Calculated properties

Calculations on Br₅SnTlZn (C2/c) with r2SCAN+rVV10 yield an E_form of -0.89 eV/atom. Calculations on CGeV₂ (R3m) with DFT (r2SCAN) yield an E_form of -0.50 eV/atom. With DFT (r2SCAN), we obtain for Mg₃NP (P2₁/m) an E_form of -0.82 eV/atom. With DFT (r2SCAN), we obtain for AuBa₆In₂ (P2₁/c) a site-projected magnetic moment of In of 0.25 μ_B. With DFT (r2SCAN), we obtain for Cs₃MoO₈Re (R3m) a hull distance of 0.0 meV atom⁻¹, an atomisation energy per atom of 5.11 eV/atom, a mass per unit volume of 4.79 g/cc and a heat of formation with spin-orbit effects included of -2.184 eV/atom. Calculations on AlNV₂ (P6₃/mmc) with DFT (r2SCAN) yield a calculated band gap of 0.00 eV. With r2SCAN+U, we obtain for K₄O₁₂TiU₃ (I4/mmm) an average Bader charge of K of 0.85 e, an average Bader charge of U of 2.89 e, an average Bader charge of Ti of 2.40 e and an average Bader charge of O of -1.21 e. With DFT (r2SCAN), we obtain for Ti2Pd4Au3 (C2/m) a zz component of the Ti electric-field-gradient tensor in its principal axis system of 1.22 ×10²¹ V/m², an EFG asymmetry parameter η at the Ti site of 0.19, an abs(C_Q) for Ti of 7.27 MHz and a max. NQR freq. (Ti) of 1.55 MHz.